DFT results

According to DFT-HSE06, the point defect Va_O in rutile tin dioxide (charge +1, spin 1/2, about C2v symmetry, nucleus: Sn with 6 O at 2.05 to 2.09 Å, 4.82 Å from the atom with the most spin, mean of 4 alike) (remark: the isotropic part lacks core polarization) has an isotropic ¹¹⁹Sn hyperfine coupling a of -130 MHz and an axial ¹¹⁹Sn hyperfine coupling b (A∥ = a + 2b) of -0.73 MHz.